Simulation summary

According to DFT-r2SCAN, a vacant O site near the interface of orthorhombic-phase HfO₂(100) on amorphous SiO₂ (3.0 Å into the orthorhombic HfO2 from interface 1, total charge 0, reaction: among the atoms of the O vacancy + H2, a step that breaks Hf-H and forms Hf-H and Hf-H) (remark: one path at one site in one model; a more direct path may be much lower; a doubtful saddle; no saddle lies above both ends; not checked against measurements) has a saddle-point energy relative to the neutral site and H₂ at infinite separation of -0.54 eV.
At the HISS level, a regular Al-O bond near the interface of amorphous Al₂O₃ on monolayer WSe₂ (1.8 Å into the amorphous Al2O3 from interface 1, total charge 0, reaction: among the atoms of Al-O + H2, a step that breaks Al-O and H-H and forms Al-H, Al-O and O-H) (remark: one path at one site in one model; a more direct path may be much lower; an end point may not be fully relaxed; not checked against measurements) shows a saddle-point energy relative to the neutral site and H₂ at infinite separation of 2.03 eV.
At the DFT-HSE06 level, Al₂SiO₅/GaN(0001) interface with a nearby oxygen vacancy (0.8 Å into the amorphous Al2SiO5 from interface 1, the Ga face, (0001), of GaN against Al2SiO5, total charge 0, reaction: the O vacancy + H2 → 2 H on its cations) (remark: one path at one site in one model; not checked against measurements) shows a saddle-point energy relative to the neutral site and H₂ at infinite separation of 1.41 eV and a final-state energy on the reaction path, measured from the unreacted neutral site and isolated H₂ of 0.19 eV.